DFT results

compound; symmetry; theory; result; experimental value
NiSbF5; No. 15; r2SCAN+U; "density 4.58 g/cm³; formation energy ΔEcp relative to the most competing phases 80 meV/atom"; -
FeB-type LaSi; Pnma; r²SCAN; "density 5.35 g/cm³; cohesion energy 5.10 eV/atom"; density 5.43 g/cm³ (X-ray)
TiV2O7; C2; r²SCAN; "density 3.25 g/cm³; formation energy ΔEcp relative to the most competing phases 12 meV/atom; cohesion energy 6.13 eV/atom"; -
Cs2SiAs2; No. 132; r2SCAN+rVV10; "density 4.21 g/cm³; formation energy ΔEcp relative to the most competing phases 47 meV/atom; cohesion energy 3.08 eV/atom"; -
Ba32OTe31; No. 160; r2SCAN+rVV10; "density 5.05 g/cm³; formation energy ΔEcp relative to the most competing phases 25 meV/atom; cohesion energy 4.48 eV/atom"; -
Ag23Hg(AsO4)7(SO4); No. 5; r²SCAN; "density 6.64 g/cm³; formation energy ΔEcp relative to the most competing phases 29 meV/atom; cohesion energy 3.57 eV/atom"; -
Sc3Zr6Hg4B16; No. 12; r²SCAN; "density 7.58 g/cm³; formation energy ΔEcp relative to the most competing phases 18 meV/atom; cohesion energy 5.95 eV/atom; density of states at the Fermi energy 0.20 per eV per atom"; -
Sr3SnSe2S2; No. 144; r2SCAN+rVV10; "density 4.37 g/cm³; formation energy ΔEcp relative to the most competing phases 22 meV/atom; cohesion energy 4.55 eV/atom"; -